Calculated properties

When the (110) surface of NbAu4 [I4/m] (4.5 Å film) is calculated with PBEsol, the surface energy γ is 1.36 J m⁻².
When NaLuSe2(11-20) [R-3m] (slab thickness = 4.0 Å) is calculated with LDA (remark: doubtful: it includes the strain energy of another functional's geometry), the surface energy γ is 0.66 J m⁻².
We ran HSEsol on RuP3 [P-1] and found that its calculated band gap is 1.90 eV.
We ran r2SCAN on CsK2I3 [I4/mmm] and found that its atomic volume is 50.1 A^3/atom.
We ran HSE06 on CuIn2AsS2(1 0 0) [I-4m2] (slab thickness = 4.1 Å) and found that its calculated band gap is 1.77 eV.
When a neutral N-site vacancy in ZrTiN [C2/m] (36 atoms per supercell, pure elements as reference) is calculated with HSE06 (remark: doubtful: it includes the strain energy of another functional's geometry), the ΔE_f is 4.26 eV.
We ran r2SCAN on a neutral B-site vacancy in MgB2GeO6 [R-3] (40-site supercell) and found that its total spin moment m_s of the cell is 3 Bohr magnetons and its largest on-site spin moment is 0.791 Bohr magnetons.
We ran rev-vdW-DF2 on SbAs3 [Fdd2] and found that its atomic volume is 24.1 A^3/atom.
When neutral Ga on the Hf site in Hf3Zr7Ga3Sb3 [P-62m] (32-site supercell) is calculated with r2SCAN+D3(BJ)-ATM, the near-Fermi-level density of states (DOS, window half-width ≈ 0.4 eV) is 0.590 states/eV per atom.
We ran HSE06 on neutral vanadium on the W site (next to 5 V and 9 W) in V3W5 [P4/mmm] (32-site supercell) and found that its near-Fermi-level density of states (DOS, window half-width ≈ 0.4 eV) is 0.573 states/eV per atom.
We ran optB88-vdW on a Te substitutional on Se in 2H-niobium diselenide (on 1 of 16 sublattice sites) (remark: doubtful: it includes the strain energy of another functional's geometry) and found that its ΔE_sub is 0.65 eV.
We ran HSE06 on a (001)-oriented film of Pd2Te (thickness ≈ 12 Å, Ag substituted for the outermost Pd) and found that its calculated band gap is 0.00 eV.